When atomic N adsorbed on graphite(0001) (at an adsorbate coverage of 0.77 per square nanometre) is calculated with r2SCAN+rVV10, the net QTAIM charge of the adsorbate is -0.56 e, the Δφ upon adsorption is 0.35 eV and the absolute value of the Hirshfeld magnetic moment on the adsorbate is 0.75 μ_B.